DFT results

crystal & space group & system & theory & remark & result \\
\hline
non-crystalline SiO2 with 4.1 surface OH per nm² & - & reaction O-SiHCl2* + H2O → O-SiHCl(OH)* + HCl (co-reactant's ligand exchange; following O-H* + SiHCl3 → O-SiHCl2* + HCl; the grafted Si is bonded to one O of the surface), slab model with a 1.45 nm² lateral cell & transition-state theory on ωB97M-V//r²SCAN+rVV10 & r2SCAN+rVV10 missed its lab check on barriers; one patch of a glass that a learned potential made & log10 of the rate constant in s⁻¹ from the adsorbed state at 300 °C 5.9; log10 of the rate constant in s⁻¹ from the adsorbed state at 400 °C 6.7 \\
C–P pair (neutral atoms, isolated) & - & lowest-energy state found, classical scattering from the repulsive branch, as a function of c.m. collision energy & scalar-relativistic r²SCAN & not checked against measurements & momentum-transfer cross section at 100 eV 1.92 Å²; momentum-transfer cross section at 300 eV 0.952 Å²; momentum-transfer cross section at 1000 eV 0.391 Å²; momentum-transfer cross section at 3000 eV 0.145 Å² \\
SiMe3(NHSiMe3) adsorbed on TiN(111), with a full layer of O in the places of the next N, and H on one O in three & - & molecular adsorption, coverage 0.62 nm⁻² & r²SCAN+rVV10 & an idealized termination & shortest donor-H-to-acceptor distance in O-H···N hydrogen bonds from the surface 1.93 angstrom; largest Δr(Si–N) upon adsorption 0.032 angstrom \\
amorphous-phase InGaZnO4 & - & O atom (neighbours Ga at 1.84 Å (which has 4 O), Ga at 1.85 Å (3 O), Zn at 1.93 Å (4 O); 3.35 Å from the defect) at an O vacancy holding one H (charge 0; as H on metal; the missing O was bonded to 2 Ga and 1 Zn; nearest metals Zn at 1.8 Å, Ga at 1.9 Å, Ga at 1.9 Å, Zn at 3.2 Å and In at 3.3 Å) & LAK on r²SCAN geometries & not checked against measurements; a learned potential made the glass; it may ionize in a larger cell; this form is never the stable one in HSE06 & contact hyperfine parameter for O-17 -68.8 MHz; smallest-magnitude principal value of the ¹⁷O hyperfine tensor -55.4 MHz; ¹⁷O hyperfine principal value (intermediate in magnitude) -55.6 MHz; principal ¹⁷O HFCC (largest in magnitude) -95.4 MHz \\
(CH3)3CN overlayer on tetragonal WSi2(112) with Si termination & - & slab area 1.66 × 10⁻¹⁴ cm² per cell & optB88-vdW//rev-vdW-DF2 & not checked against measurements & coverage-dependent average formation energy per adsorbate, θ = 0.6 nm⁻², relative to CH4, NH3 and H2 in the gas phase 1.60 eV; coverage-dependent average formation energy per adsorbate, θ = 1.2 nm⁻², relative to CH4, NH3 and H2 in the gas phase 1.60 eV; coverage-dependent average formation energy per adsorbate, θ = 1.8 nm⁻², relative to CH4, NH3 and H2 in the gas phase 1.66 eV; coverage-dependent average formation energy per adsorbate, θ = 2.4 nm⁻², relative to CH4, NH3 and H2 in the gas phase 1.68 eV; coverage-dependent average formation energy per adsorbate, θ = 4.2 nm⁻², relative to CH4, NH3 and H2 in the gas phase 2.44 eV \\
an isolated pair of neutral Br and Pb atoms & - & lowest electronic state found, relative to the separate atoms & scalar-relativistic Hartree-Fock & not checked against measurements & pair potential V(r) at r = 0.8 Å 661.5 eV; pair potential V(r) at r = 0.9 Å 409.5 eV; pair potential V(r) at r = 1 Å 258.0 eV \\
amorphous indium gallium zinc oxide with an atomic ratio of In:Ga:Zn = 5:1:6 & - & In atom (neighbours O at 2.09, 2.18, 2.24, 2.26 and 2.33 Å; H at 1.87 Å; nearest metal In at 3.06 Å; 1.87 Å from the defect) at an O vacancy holding two H (charge 0; as two H on metals; the missing O was bonded to 3 In; nearest metals In at 2.0 Å, In at 2.4 Å, In at 2.5 Å, In at 2.6 Å and In at 3.1 Å) & LAK on r²SCAN geometries & such values missed their lab check, which had only other elements; a learned potential made the glass; includes a lasting rearrangement of the glass & ¹¹⁵In NQCC (C_Q) -174 MHz; asymmetry ηQ of the quadrupole coupling tensor 0.66 \\
a free-standing (100) film of 3 cation layers cut from body-centred tetragonal (P42/mnm) ZnO & - & indexed on a 5.5 × 5.5 × 3.3 Å cell, bare & r²SCAN+rVV10 & not checked against measurements & surface stress σs parallel to the 3.25 Å side of the cell (+ tensile, − compressive) -1.33 N/m; surface stress component perpendicular to the 3.25 Å axis (positive in tension) -1.54 N/m; magnitude of the shear component of the surface stress along the 3.25 Å axis 0.00 N/m \\
gas-phase reaction GaH3(PH3) → GaH3 + PH3 & - & - & a collision-limit estimate on r²SCAN-D4//PBE0-D3(BJ) & not checked against measurements & upper-bound log10 k(p→∞) at 200 °C, with k in s⁻¹ 9.9; upper-bound log10 k(p→∞) at 300 °C, with k in s⁻¹ 10.9; upper-bound log10 k(p→∞) at 400 °C, with k in s⁻¹ 11.6 \\
reaction Co(acac)2* → Co(CH3C(O)CHC(CH2)O)(acac)* + H* on Co/Si-terminated CoSi(100) & - & acac: acetylacetonate & r²SCAN+rVV10//rev-vdW-DF2 & this method puts whole depositions too far uphill; the energy of spin polarization is rev-vdW-DF2's; may be bound too weakly, as this method favours another spin; the slab's lower magnetic state isn't used & reaction energy for separately adsorbed reactants and products 0.18 eV \\
wurtzite AlN with Mg on 8.33% of the cation sites and Ti on 8.33% of the cation sites & - & stress-free, one quasi-random Al40Mg4Ti4N48 cell, single domain & r²SCAN+rVV10 & not checked against measurements & stiffness matrix element C11 368 GPa; stiffness matrix element C12 142 GPa; stiffness matrix element C13 116 GPa; stiffness matrix element C33 312 GPa; stiffness matrix element C44 112 GPa \\
undercoordinated Si atom with three O neighbours near the interface in model 2 of SiO2 on Si(001) & - & 2.6 Å into the amorphous SiO2 from interface 1, total charge 0, reaction: Si-H + H2O → Si-OH + H2 & r²SCAN+rVV10 + transition-state theory with a kT/h prefactor & one path at one site in one model; the products have a lower arrangement; not checked against measurements & log10(k_reverse [s⁻¹]) at 125 °C, incl. ZPE -20.6; log10(k_reverse [s⁻¹]) at 400 °C, incl. ZPE -6.7 \\
β-gallium oxide & No. 12 & Cl_O–N_O, charge-state-specific ground-state geometry & DD-r²SCAN & the pair may not be bound; not checked against measurements & relaxation volume in charge state +2 with the Fermi level at the valence band maximum 14.4 Å³; relaxation volume in charge state +2 with the Fermi level at the conduction band minimum 28.8 Å³; dE_f/dε_∥ ((001) biaxial strain, tension positive, charge state +2, EF = E_VBM) -303 meV/%; linear coefficient of E_f(ε) for uniaxial stress in the [100] direction, ε > 0 in tension, charge state +2, εF at the VBM -114 meV/% \\
HfO2 on the Ga-terminated (001) face of GaAs & - & O atom (bonded to 4 Hf at 2.15 to 2.35 Å; 5.6 Å into the amorphous HfO2 from the interface) in a stack & r²SCAN ΔSCF on HSE06 geometries & atoms' shifts narrowly missed their lab check; one small model of the interface & O 1s chemical shift from the average binding energy in the bulk-like region of the amorphous HfO2 0.02 eV \\
HfF4 (100) with one HfF4 unit added & - & reaction HfCl2* + F* + HCl(g) → HfCl3* + HF(g) at the added Hf atom (originally bonded to 6 F), periodic surface cell, 1.52 nm² in area & RPBE//r²SCAN+rVV10 & not checked against measurements & reaction energy of the ligand's uptake -0.18 eV \\
the aqueous cleavage of the Si-O bond of Si(OSiH3)2Cl-OSiH3 (a cluster model of SiO2) by HF with H3O⁺ & - & 3 further explicit waters, etchant at 1 mol/L, its parts already together, associative path & PBE0-D3(BJ)/SMD//B3LYP-D4 & this method missed its lab check; in ωB97M-V/SMD it lies below a neighboring minimum, so is no barrier from that side & Gibbs free energy change from the isolated reactants to the second transition state (hydrogen transfer) at 25 °C 55.3 kJ/mol; G(TS3, Si-O breaking) − ΣG(isolated reactants) at 25 °C 57.9 kJ/mol \\